DFT results

Task: estimate the rev-vdW-DF2 result for atomic H adsorbed on the clean RuO₂(110) surface (adsorbate loading of 0.85 per nm²).
Answer: shortest H-O bond length between adsorbate and surface 0.97 angstrom

Task: estimate the r2SCAN+rVV10 result for atomic H adsorbed on bare α-Al2O3(0001) (coverage 0.73 per nm²).
Answer: shortest H-O bond length between adsorbate and surface 0.97 angstrom